DFT results

An O atom (bonded to 2 In and 2 Zn; 1.53 Å from the defect) at an O vacancy (charge +2; the missing O was bonded to 1 In and 3 Zn; nearest metals In at 2.0 Å, Zn at 2.0 Å, Zn at 2.3 Å, Zn at 3.1 Å and Zn at 3.2 Å) in low-density amorphous InGaZnO4 (4.75 g/cm³) was studied in DFT (r2SCAN) (remark: such values missed their lab check; a learned potential made the glass), where its C_Q(¹⁷O) equals 2.90 MHz and its asymmetry ηQ of the quadrupole coupling tensor equals 0.55. An O atom (bonded to 1 In and 3 Zn at 1.91 to 2.15 Å) in amorphous oxide with a metal composition of In:Ga:Zn = 1:1:4 (defect-free, melt-quenched sample 1) was studied in DFT (r2SCAN) (remark: such values missed their lab check; a learned potential made the glass), where its C_Q(¹⁷O) equals 2.79 MHz and its asymmetry ηQ of the quadrupole coupling tensor equals 0.65.